BaNi2As2O8 [R-3], Ir substituting for As, 1 in 8 by r2SCAN => net spin moment of the cell 16 μB, largest spin moment on one atom 1.691 μB
alpha-germanium(II) telluride, Fe_{Ge}, 6.25% Fe doping by r2SCANh => net spin moment of the cell 4 μB, largest spin moment on one atom 3.459 μB
wolframite-type scandium orthotantalate, Br_{O} (next to 2 Sc and 1 Ta), on 1 of 16 sublattice sites by optB88-vdW => net spin moment of the cell 1 μB
W5S7Se3, N_{S} (site 3 of 7) in a sheet, on 1 of 14 sublattice sites by LDA (remark: doubtful) => net spin moment of the cell 0.332 μB, largest spin moment on one atom 0.065 μB
monoclinic gadolinium orthotantalate [P2/c], Cr_{Ta}, on 1 of 4 sublattice sites by PBEsol => net spin moment of the cell 29 μB, largest spin moment on one atom 6.879 μB
orthorhombic ZnSiN2 [Pna21], Bi substituting for Zn, 1 in 8 by PBEsol => net spin moment of the cell 1 μB, largest spin moment on one atom 0.146 μB
monoclinic calcium monoaluminate [P21/m], Ce_{Ca}, on 1 of 4 sublattice sites by MVS => net spin moment of the cell 2.002 μB, largest spin moment on one atom 1.423 μB
CaGe2O5 [Pbam], B substituting for Ge (5-fold site), 1 in 8 by PBEsol => net spin moment of the cell 1 μB, largest spin moment on one atom 0.425 μB
rhombohedral Y3BiO6 [R-3], Ge_{Bi} (site 2 of 2), on 1 of 4 sublattice sites by LDA => net spin moment of the cell 1 μB, largest spin moment on one atom 0.422 μB
cubic CaLaAuSn [F-43m], Sb_{Sn}, on 1 of 8 sublattice sites by PBEsol+D3 (remark: doubtful) => net spin moment of the cell 0.002 μB, largest spin moment on one atom 0.000 μB
tetragonal Sc2VPt9 [P4/mmm], neutral C_{i}, simulation box of 24 atoms by PBEsol (remark: doubtful) => net spin moment of the cell 0.897 μB
HfO2 [P42/nmc], V substituting for Hf, 12.5% V by PBEsol => net spin moment of the cell 1 μB, largest spin moment on one atom 0.805 μB